First-principles data

Compound & Symmetry & Case & Functional & Remark & Relative energy of the site coordinated by 1 C, 0.3 Å from the fault centre towards the cation-terminated face [eV] & E_site (0.5 Å from the fault midplane toward the anion face, neighbors: 1 C) [eV] & Relative energy of the site coordinated by 1 C, 1.9 Å from the fault centre towards the cation-terminated face [eV] & E_site (2.3 Å from the fault midplane toward the anion face, neighbors: 1 C) [eV] & Relative energy of the site coordinated by 1 C, 3.3 Å from the fault centre towards the cation-terminated face [eV] & E_site (4.3 Å from the fault midplane toward the anion face, neighbors: 1 C) [eV] \\
\hline
SiC & P63mc & interstitial H at the single Shockley stacking fault (3,1) on (0001), 4H polytype, Zhdanov numbers counted towards the Si face, charge +1, relative to its lowest site in the bulk on the polar fault's lower-energy side & r2SCAN (VASP) & not checked against measurements; a relaxation didn't converge; uncertain by about 0.005 eV from the potential step across the fault & 0.079 & 0.057 & 0.256 & 0.004 & 0.072 & 0.017 \\